Simulation summary

r2SCAN run on V_Si near the interface of a pseudomorphic Si0.5Ge0.5 epilayer on Si(001), 3.4 Å on the Si side of interface 1, site bonded to 4 Si atoms (remark: one site in one model; one charge is only metastable; the same calculation in HSE06 missed its lab check) finished: (+2/+1) charge transition level above the VBM of Si0.5Ge0.5 = -0.45 eV, (+1/0) charge transition level above the VBM of Si0.5Ge0.5 = -0.33 eV
HISS run on H interstitial near the interface of SiO2 and Si0.5Ge0.5(001) strained to Si, within amorphous SiO2, 1.8 Å off interface 1, attached to 1 Si in charge state q = +1, to 1 Si in charge state q = -1 (remark: one site in one model; the same calculation in HSE06 missed its lab check) finished: (0/-1) charge transition level above the VBM of Si0.5Ge0.5 = 0.62 eV